With SOGGA, we obtain for the (101) face of scandium antimonide (Sc$_{2}$Sb) (space group No. 129) (14.7 Å thin film) (remark: doubtful: it includes the strain energy of another functional's geometry) an E$_{surf}$ of 1.62 J/m^2.